DFT results

r2SCAN meta-GGA run on HfTa2Ir2B2 in Cmmm finished: modulus of rigidity (G) = 140 GPa, elastic modulus = 359 GPa
DFT (PBE) run on Pd6AgGa3 in C2/m, spin-restricted finished: modulus of rigidity (G) = 44 GPa, elastic modulus = 120 GPa
r2SCAN meta-GGA run on PbGe2O6 in P-31m finished: modulus of rigidity (G) = 98 GPa, elastic modulus = 251 GPa
DFT (PBE) run on ErRhIrSi2 in P4/nmm finished: modulus of rigidity (G) = 56.8 GPa, elastic modulus = 154 GPa
r2SCAN+rVV10 run on KIrS2 in P6_3/mmc finished: modulus of rigidity (G) = 44 GPa, elastic modulus = 112 GPa
r2SCAN meta-GGA run on VRh in Cmmm finished: modulus of rigidity (G) = 99.2 GPa, elastic modulus = 260 GPa
r2SCAN meta-GGA run on WRe6B3 in P63mc finished: modulus of rigidity (G) = 152 GPa, elastic modulus = 401 GPa
r2SCAN meta-GGA run on Na3Co3Ge2O10 in Cm, spin-restricted finished: modulus of rigidity (G) = 58 GPa, elastic modulus = 150 GPa
r2SCAN meta-GGA run on BaPd2Ag3 in P6/mmm finished: modulus of rigidity (G) = 33 GPa, elastic modulus = 88 GPa
r2SCAN meta-GGA run on A15 Mo3Ga finished: modulus of rigidity (G) = 127 GPa, elastic modulus = 325 GPa
r2SCAN meta-GGA run on SrPdIn2 in Cmcm finished: modulus of rigidity (G) = 26 GPa, elastic modulus = 67 GPa
r2SCAN+rVV10 run on Sr2HgPb in Fm-3m finished: modulus of rigidity (G) = 26 GPa, elastic modulus = 62 GPa
r2SCAN meta-GGA run on Pa3BiN in Pm-3m finished: modulus of rigidity (G) = 36 GPa, elastic modulus = 99 GPa
r2SCAN meta-GGA run on Y2Au in Pnma finished: modulus of rigidity (G) = 24 GPa, elastic modulus = 65 GPa
r2SCAN meta-GGA run on W2OsB2 in P4/mbm finished: modulus of rigidity (G) = 125.5 GPa, elastic modulus = 338 GPa
r2SCAN meta-GGA run on Np2Ti in P6/mmm finished: modulus of rigidity (G) = 37.7 GPa, elastic modulus = 94 GPa
r2SCAN+rVV10 run on SrCr2O4 in P2_1/m finished: modulus of rigidity (G) = 63 GPa, elastic modulus = 163 GPa
r2SCAN meta-GGA run on Pa2OsAs in R-3m finished: modulus of rigidity (G) = 36 GPa, elastic modulus = 98 GPa
r2SCAN meta-GGA run on MgHfN2 in I4_1/amd finished: modulus of rigidity (G) = 158 GPa, elastic modulus = 377 GPa
DFT (PBE) run on EuCr2SiB5 in Imm2 finished: modulus of rigidity (G) = 137 GPa, elastic modulus = 331 GPa
r2SCAN+rVV10 run on RbTiCl3 in P-6m2 finished: modulus of rigidity (G) = 13 GPa, elastic modulus = 33 GPa
DFT (PBE) run on FeSi-type MnSi finished: modulus of rigidity (G) = 143 GPa, elastic modulus = 349 GPa
r2SCAN+rVV10 run on Cu3BrCl2 in Imm2, no spin finished: modulus of rigidity (G) = 9 GPa, elastic modulus = 26 GPa
r2SCAN+rVV10 run on MnGa2Se4 in I-4 finished: modulus of rigidity (G) = 22 GPa, elastic modulus = 56 GPa
r2SCAN meta-GGA run on Ta3Mn3SiB2 in P-62m finished: modulus of rigidity (G) = 192.5 GPa, elastic modulus = 471 GPa
r2SCAN+U run on Tm2Mn2O7 in Fd-3m finished: modulus of rigidity (G) = 128 GPa, elastic modulus = 322 GPa
r2SCAN meta-GGA run on Ni6Sn2Ge in P-62m, spin-restricted finished: modulus of rigidity (G) = 37 GPa, elastic modulus = 103 GPa
r2SCAN meta-GGA run on Tc6N in P-31m finished: modulus of rigidity (G) = 150 GPa, elastic modulus = 390 GPa
r2SCAN meta-GGA run on GdCo3B2 in P6/mmm finished: modulus of rigidity (G) = 136.7 GPa, elastic modulus = 337 GPa
r2SCAN meta-GGA run on antifluorite Li2Se finished: modulus of rigidity (G) = 28 GPa, elastic modulus = 67 GPa
r2SCAN meta-GGA run on Hf2Ti2Ag3 in I4/mmm finished: modulus of rigidity (G) = 48 GPa, elastic modulus = 127 GPa
r2SCAN meta-GGA run on Zr2MnIrSi2 in Pmc21 finished: modulus of rigidity (G) = 101.4 GPa, elastic modulus = 253 GPa